According to PBE0, diamond cubic Si (at a pressure of 1.5 GPa) has a theoretical smallest direct gap of 4.030 eV. Experiment gives Si (Fd-3m) at ambient pressure a smallest direct gap of 3.4 eV (298 K, at Γ).
At the DFT-PBE level, Pd3CuSn2 (Immm, No. 71) shows a Debye temperature from elastic wave velocities of 209.9 K.
At the PBE+D3 level, SiO2 (P6322, No. 182) shows an electron effective mass m* of 0.57 m_0. Experimentally, SiO2 (amorphous) has an electron mass of 0.5 m_e (film, tunnelling effective mass, thermally grown thin oxide, Fowler-Nordheim tunnelling).
According to PET-OMAD-S (machine-learned potential), ordered Zn0.5Hg0.5Te (R3m, No. 160) (-1% (0001) biaxial strain) has a lowest optical-branch frequency at the BZ center (negative for an imaginary mode) of 24.41 cm⁻¹.
At the SCAN level, PtPdSn8 (C222) shows an average DOS within approximately ±0.2 eV of the Fermi level of 0.328 states/eV per atom.
At the DFT-PBE level, BaPbTiSnO6 (F-43m, No. 216) (uniaxially strained by +2.4% along [001], zero transverse strain) shows an E(ε) − E(0) of 5.588 meV per atom and a uniaxial stress (+ tensile, − compressive) of 5.464 GPa.
According to MEAM (force field), hcp Li (remark: without LO-TO splitting) has a maximum zone-center phonon frequency (no LO-TO splitting) of 252 cm⁻¹.
At the DFT-PBEsol level, VTi2NiSi4 (Pm) (on the lattice of ZrTi2NiSi4) (remark: doubtful: the average over energy may be far from the value at the Fermi level itself, and can even change the other way) shows an average DOS within approximately ±0.2 eV of the Fermi level of 0.652 states/eV per atom.
At the SevenNet-0 (machine-learned potential) level, MgZnNF (P-6m2) (-1% biaxial strain in the (0001) plane) (remark: without LO-TO splitting) shows a maximum zone-center phonon frequency (no LO-TO splitting) of 434 cm⁻¹.
According to optB88-vdW, Mn3Co2IrGe6 (Cmmm, No. 65) (remark: doubtful: it includes the strain energy of another functional's geometry) has a ΔHf of -0.03 eV per atom.
At the Tersoff (force field) level, a 2D sheet of BN (in-plane εxx = εyy = +2%) shows an E(ε) − E(0) of 23.20 meV per atom and an avg. in-plane σ2D (tension > 0) of 6.556 N/m.
According to rVV10, PbSiCSn (P3m1, No. 156) has a volume of 21.6 Å³ per atom.
According to PBEsol+U, PbCrO3 (Pm-3m) (remark: not the ground state) has a volume of 11.4 Å³ per atom.
According to CHGNet 0.3.0 (machine-learned potential), CrNbSe2O10 (P4, No. 75) has a bulk modulus of 33 GPa.
According to DFT-PBEsol, ZnP4 (P41212, No. 92) (uniaxially strained by -1.2% along [100]) has a volume of 17.7 Å³ per atom.
At the DFT-r2SCAN level, TiC (P63mc) shows a ΔHf of -0.51 eV per atom. As measured, TiC (Fm-3m) has a formation enthalpy of -183.7 kJ/mol (298 K).